First-principles data

1. MnGa2 (P-1): r²SCAN+rVV10 net magnetic moment 0.00 μB per atom